{"compound": "AlMg2BiO6", "space_group": "R3", "method": "r²SCAN", "electron mass (in the ab plane) [m_e]": 0.50, "electron mass (along c) [m_e]": 0.44}
{"compound": "SrGe5Br12", "space_group": "C2/m", "method": "r2SCAN+rVV10", "electron mass (along b) [m_e]": 0.33, "electron mass (along a) [m_e]": 0.33}
{"compound": "U2BaCs2O7", "space_group": "I4/mmm", "method": "r2SCAN+U", "electron mass (in the ab plane) [m_e]": 2.9}
{"compound": "NiTl2Cl5", "space_group": "P4/mmm", "method": "r2SCAN+U+rVV10", "electron mass (in the ab plane) [m_e]": 1.6}
{"compound": "BiTlS2", "space_group": "R-3m", "method": "r2SCAN+rVV10", "electron mass (in the ab plane) [m_e]": 0.19, "electron mass (along c) [m_e]": 0.25}
{"compound": "MnCs2I2Br4", "space_group": "I4/mmm", "method": "r2SCAN+U+rVV10", "electron mass (in the ab plane) [m_e]": 1.2, "electron mass (along c) [m_e]": 0.18}
{"compound": "SnFeNa2F6", "space_group": "P1", "method": "r2SCAN+U", "electron mass (at 10° from the normal to the ab plane) [m_e]": 0.76, "electron mass (at 17° from a) [m_e]": 0.92, "electron mass (at 15° from b) [m_e]": 0.94}
{"compound": "PbS3", "space_group": "P21/m", "method": "r2SCAN+rVV10", "electron mass (at 4° from c) [m_e]": 0.17, "electron mass (along b) [m_e]": 0.24, "electron mass (at 4° from the normal to the bc plane) [m_e]": 0.91}